Computed values

rev-vdW-DF2 run on CH2C(O)O* + O* -> CHC(O)O* + OH* on Rh (100) finished: C-H distance in the transition state (breaking bond) = 1.50 Å, H-O distance in the transition state (forming bond) = 1.16 Å, magnitude of the transition state's imaginary frequency (rigid slab) = 1214 cm-1, net Bader charge on the adsorbate in the transition state = -1.36 e, zero-point correction to the forward barrier = -0.15 eV